DFT results

* (10$\bar{1}$1)-oriented ScCo$_6$Ge$_4$Si$_2$ surface (space group P6/mmm), 7.4 Å thick: PBEsol work function Φ 4.95 eV
* (100)-oriented IrB surface (space group Pnma), 11.5 Å thick: PBEsol work function Φ 4.72 eV
* (11$\bar{2}$0)-oriented TaWMo$_2$C$_4$ surface (space group P3m1), 4.4 Å thick: HSE06 work function Φ 4.28 eV
* (100)-oriented AuSn surface (space group Pnma), 4.3 Å thick: TM work function Φ 4.35 eV
* (110)-oriented Y$_4$CN surface (space group Imma), 7.5 Å thick: r2SCAN+rVV10+SOC work function Φ 2.65 eV
* MnFe3Co (space group Imm2), (100) surface, 4.8 Å film: HSE06 (remark: doubtful: the cells may differ in a second way, such as a distortion that only some of them made, so their differences needn't come from the stated change) work function Φ 3.92 eV
* (111)-oriented Pd$_3$Ag surface (space group Pm$\bar{3}$m), 11.3 Å thick: r2SCAN+SOC work function Φ 5.05 eV
* (11$\bar{2}$0)-oriented Ru$_2$Co$_3$Ni surface (space group P3m1), 7.8 Å thick: PBEsol work function Φ 4.52 eV
* Fe$_4$IrAl$_5$, (110)-oriented film, ~8 Å thick: PBEsol work function Φ 4.73 eV
* (10$\bar{1}$0)-oriented Co$_3$Zn surface (space group R$\bar{3}$m), 6.5 Å thick: PBEsol work function Φ 4.59 eV
* (100)-oriented Pd$_8$Au$_3$ surface (space group C2/m), 8.5 Å thick: SG4 work function Φ 4.93 eV
* ZrAgAl, (100)-oriented film, thickness of about 11 Å, with substitution of the outermost Ag by Pd: HISS work function Φ 3.77 eV
* V4Pd (space group Fmmm), (100) surface, 7.7 Å film: HSEsol work function Φ 3.89 eV
* V$_5$GaAl$_2$, (100)-oriented film, ~9 Å slab cut parallel to the {110} planes of the tetragonal parent structure: LDA work function Φ 4.70 eV
* (001)-oriented SiSn surface (space group Fmmm), H-terminated 21.9 Å slab: rev-vdW-DF2 work function Φ 4.20 eV
* Rb2TcBr2I4 (space group C2/m), (110) surface, 12.3 Å film: HSE06 work function Φ 5.66 eV
* (101)-oriented CaAu$_4$Ag$_2$ surface (space group I4/mmm), 4.3 Å thick: HSE06 (remark: doubtful) work function Φ 4.82 eV
* (10$\bar{1}$0)-oriented AuSn$_2$Sb surface (space group R$\bar{3}$m), 7.3 Å thick: optB86b-vdW work function Φ 4.39 eV
* (100)-oriented Ti$_4$Al surface (space group Imma), 4.4 Å thick: rev-vdW-DF2 work function Φ 4.04 eV
* (101)-oriented Zr$_2$TiZn$_3$ surface (space group P4/mmm), 12.2 Å thick: vdW-DF3-opt1 work function Φ 4.13 eV
* (11$\bar{2}$0)-oriented HfNb$_2$WN$_4$ surface (space group P$\bar{6}$m2), 7.4 Å thick: r2SCAN+SOC work function Φ 4.00 eV
* Ga$_2$TeS, neutral Ga vacancy defect ($\mathrm{v_{Ga}}$) (next to 1 Ga, 2 S and 1 Te) in a sheet, calculated in a cell of 32 atoms: r2SCAN (remark: doubtful) work function Φ 5.74 eV
* (001)-oriented RhGa$_4$ surface (space group P$\bar{4}$2$_1$c), 9.7 Å thick: optB88-vdW work function Φ 4.46 eV
* (001)-oriented LaZnAl surface (space group Pnma), 11.2 Å thick: HISS work function Φ 2.84 eV
* (100)-oriented Sc$_5$BiSe$_4$ surface (space group Immm), 7.8 Å thick: r2SCAN work function Φ 3.40 eV
* (110)-oriented MoRh$_3$Al$_2$ surface (space group P4/mmm), 4.0 Å thick: r2SCAN work function Φ 4.71 eV
* (110)-oriented Zr$_3$GeO surface (space group Cmcm), 13.4 Å thick: HSE06 work function Φ 3.61 eV
* (001)-oriented Ca$_3$RhCu surface (space group Pmmn), 19.4 Å thick: HSE06 work function Φ 3.16 eV
* NbNi3 (space group Pmmn), (001) surface, 13.5 Å film: PBEsol work function Φ 4.31 eV
* (100)-oriented Ir$_2$PdSi$_2$ surface (space group P4/mbm), 10.5 Å thick: HSE06 work function Φ 5.04 eV
* (110)-oriented SrMgLaIn surface (space group F$\bar{4}$3m), 11.2 Å thick: HSE03 work function Φ 3.21 eV
* Ni2Sn (space group P63/mmc), (11-20) surface, 8.5 Å film: HISS work function Φ 4.79 eV